Cr2Ru3Ga [P4/mmm] / optB88-vdW+SOC / net magnetic moment 0.52 μB per atom
La-Pt-Li compound La2PtLi [Pmc2_1] / r2SCAN / volume 26.6 Å³ per atom
Hf5Mo4 [P-3m1] / PET-OMat-S (machine-learned potential) (remark: without LO-TO splitting) / highest zone-center phonon frequency 207 cm⁻¹
Pb3HgSTe3 [R3m] / HSEsol / computed band gap 0.40 eV
zinc gallium sulfide [P-3m1] / r2SCAN+D3(BJ) / mean electron effective mass 0.25 electron masses
TiMoReS6 [P3m1] / r2SCAN+rVV10 / volume 18.2 Å³ per atom
Fe-Co-Al compound FeCoAl2 [P4/mmm] / PBEsol / net magnetic moment 0.12 μB per atom
Si7C [Pm], at 5 GPa / GFN1-xTB (tight binding) / density of states within about 0.2 eV of the Fermi level 0.068 states/eV per atom